First-principles data

Within WC, trigonal TaW2Mo2C5 [P3m1, trigonal] is found to have a density of states within about 0.2 eV of the Fermi level of 0.287 states/eV per atom.